Calculated properties

Q: What does hybrid DFT (HSE06) give for N on O's site near the interface of amorphous HfO2 on amorphous InGaZn4O7 (0.5 Å into the amorphous InGaZn4O7 from interface 1) (remark: one site in one model; the glass itself may hold the carrier; this method missed its lab check)?
A: The (+1/-1) charge transition level above the VBM of amorphous InGaZn<sub>4</sub>O<sub>7</sub> is 1.71 eV.

Q: What does HISS give for O vacancy with added H near the amorphous Al<sub>2</sub>O<sub>3</sub>/amorphous InGaZn<sub>4</sub>O<sub>7</sub> interface (1.0 Å from interface 1 on the amorphous InGaZn<sub>4</sub>O<sub>7</sub> side) (remark: one site in one model; the glass itself may hold the carrier; the passivant doesn't stay bonded at the defect; includes a wider rearrangement of the stack; its depth differs with its charge; the same calculation in HSE06 missed its lab check)?
A: The (+3/+1) charge transition level above the VBM of amorphous InGaZn<sub>4</sub>O<sub>7</sub> is 2.75 eV.